First-principles data

Task: estimate the DFT-r2SCAN result for Zr4CuAl7 (space group P2/m).
Answer: average energy of a set of vacancies 2.18 eV

Task: estimate the DFT-r2SCAN result for Ca₂PtGa₃ (space group #8).
Answer: average energy of a set of vacancies 1.30 eV

Q: What does DFT-r2SCAN give for ScNbFeAl3 (space group R3m)?
A: The average energy of a set of vacancies is 2.23 eV.

Task: estimate the DFT-r2SCAN result for C14 Laves phase Mg₂Cu₃Si.
Answer: average energy of a set of vacancies 1.20 eV